First-principles data

r2SCAN+U predicts that BaZnMnF6(10-11) [#149] (terminated by F over F and Zn, from the bulk band edges) has a conduction band minimum below the vacuum level of 2.4 eV.
r2SCAN+U predicts that the (100) surface of MnAl2O4 spinel [Fd-3m] (ending in half a plane of Mn over 2 O, from the bulk band edges) has a conduction band minimum below the vacuum level of 1.7 eV.